Calculated properties

At the r2SCAN ΔSCF on r2SCAN+rVV10 geometries level, a surface Hf atom (bonded to 6 O and H; 1.7 Å below the adsorbate-free surface's top heavy atom; one of 2 alike) beside intact adsorbed SiH2(NMe2)2 on hydroxylated m-HfO₂(-111) with terminal and bridging OH coverages of 2.3 and 2.3 nm⁻² (coverage 0.76 per nm²) (remark: its lab check passed, but had no case like this; its calibration, in a metal, may not carry over; a bond of the surface opens; less sure for a transition metal in a compound) shows a BE(Hf 4f7/2) relative to E_vac of the surface prior to adsorption (single-line experimental calibration) of 21.31 eV.